## monoclinic (P21/c) HfO2 with Y on 6.25% of the cation sites and compensating vacancies on 1.56% of the O sites, clamped to the polar phase's (111) plane at +1% biaxial strain, in its own lowest orientation, one quasi-random Hf30Y2O63 cell
DFT (PBEsol) results
remark: not checked against measurements
energy relative to the polar Pca21 film: 24.3 meV per formula unit

## pristine anatase TiO<sub>2</sub>(101), C atom (in CH3Al; bonded to 3 H and Al) of the adsorbed product of the step AlMe2* → AlMe* + Me* (earlier: AlMe3 monomer dissociates at its bond to Me), coverage 0.86 per nm²
HSE06 ΔSCF on r²SCAN+rVV10 geometries results
remark: its lab check passed, but had no case like this; the product may have lower forms
core-level C 1s binding energy (from the vacuum level of the adsorbate-free surface, calibrated to one measured line): 289.02 eV